Calculated properties

- Nb3Au2, (001) film, about 8 Å thick, with Hg for the outermost Au: DFT (LDA) (remark: doubtful) DOS within ~0.2 eV of EF 1.019 states/eV per atom
- Ti4PdPt3Sn3Si (#160): DFT-PBEsol harmonic mean of the directional hole effective masses 0.771 m_0, energy of mixing ΔE_mix (reference states: Ti4PdPt3Sn4 and Ti4PdPt3Si4, both in space group P-43m) 12.77 meV atom⁻¹
- NiSe (#129): PBE+D3(BJ) DOS within ~0.2 eV of EF 1.067 states/eV per atom, average vF 3.153 10⁵ m/s
- rutile MoO2 (P42/mnm): DFT (LDA) enthalpy of formation -2.3 eV/atom; vs experiment: formation enthalpy = -130 kcal/mol (tetragonal, TiO2 type, 298 K)
- In2GaAlO6 (#187), neutral missing oxygen atom (v_O) (next to 3 Al), supercell size: 30 atoms, reference: pure elements: revPBE (remark: doubtful: it includes the strain energy of another functional's geometry) E_f 5.8 eV
- Hg2ZnTeS2 (#44), (100) facet, film thickness 6.4 Å: PET-OMat-S+D3(BJ) (machine-learned potential) surface energy per unit area 0.4 J m⁻²
- TiTaCo2Si2 (Pmn21), (100) surface, 7.3 Å film: DFT-PBE DOS within ~0.2 eV of EF 1.075 states/eV per atom
- HfSeS (#164), tin at the hafnium position (Sn_Hf) (next to 6 Se), on 1 of 12 sublattice sites: PBE+D3(BJ) unit-cell edge length a 3.665 Å, unit-cell parameter c 23.76 Å, average of the 6 shortest interatomic distances from the doping site 2.714 Å, ΔV_atom/V_atom 0.932 %
- PtFeCo6 (#225): DFT-PBEsol net magnetic moment μ 1.6 μB/atom
- Zn2BiSbN4 (#119): PBE+D3(BJ) V/N 12 A^3/atom
- GeSi2C2Sn (Cm), (010) surface, 6.9 Å film: DFT-PBEsol surface energy per unit area 1.3 J m⁻²
- ZnI2, selenium at the iodine position (Se_I) in a sheet, on 1 of 24 sublattice sites: PET-OMat-S (machine-learned potential) substitutional energy 1.2 eV
- NbMoS4 (#187), neutral missing niobium atom (v_Nb), supercell size: 24 atoms, reference: pure elements: PBE+D3(BJ) E_f 5.7 eV
- Fe2AsPTe6, sheet: DFT-PBEsol net magnetic moment μ 0.0 μB/atom
- vacancy-ordered double perovskite Rb2TiCl6 (#225), (111) facet, film thickness 11.4 Å: PET-OMat-S (machine-learned potential) surface energy per unit area 0.0 J m⁻²
- Zr3N2 (#167): DFT-PBE DOS within ~0.2 eV of EF 0.421 states/eV per atom
- tetragonal CsHF2, neutral missing hydrogen atom (v_H), 32-site supercell: DFT-PBEsol net spin magnetisation per cell 1 μ_B, highest spin moment of any atom 0.474 μ_B
- Al3GaSbAs3 (#160): PET-OMat-S (machine-learned potential) bulk modulus K 59 GPa
- β-Si3N4, (0001) facet, film thickness 5.8 Å: non-SCC DFTB (tight binding) surface energy per unit area 1.6 J m⁻²; vs experiment: Si3N4 (phase not stated): mean surface energy = 1.8 J/m² (clean powder surface)
- Hf2Ti2NbN5 (#160), tantalum at the niobium position (Ta_Nb), on 1 of 4 sublattice sites: DFT-r2SCAN substitutional energy 0.1 eV
- GeTe, (100) film, ~12 Å thick, outermost Ge replaced by Pb: DFT (LDA) average nearest-neighbor distance ⟨dNN⟩ 2.933 Å, thickness d from the bottommost to the topmost atom 10.51 Å, distance from a substituent to the closest unsubstituted atom of the slab 3.123 Å
- rutile-type CoF2, (100) facet, film thickness 4.6 Å: DFT-PBEsol average nearest-neighbor distance ⟨dNN⟩ 1.948 Å, geometric slab thickness excluding atomic radii 4.171 Å, shortest interatomic distance d_min 1.938 Å
- Sb2SeTe2 (#1), neutral missing selenium atom (v_Se) (site 2 of 3), 30-site supercell: r²SCAN+rVV10 calculated occupied-unoccupied gap 0.061 eV
- Pt4SSe3Te4 (#156), arsenic at the tellurium position (As_Te) (site 2 of 4), dopant: As, 25%: WC DOS within ~0.4 eV of EF 0.346 states/eV per atom